Computed values

Task: estimate the DFT-HSE06 result for neutral antisite Ti on the Zr sublattice (site 1 of 2) in Ti2Zr2MoC5 [R3m] (40-atom cell, from the pure elements) (remark: doubtful: it includes the strain energy of another functional's geometry).
Answer: formation enthalpy 0.05 eV

Q: What does HISS give for the (110) surface plane of TiVO4 [Pmma] (4.0 Å film)?
A: The magnetization M is 0.17 μB/atom.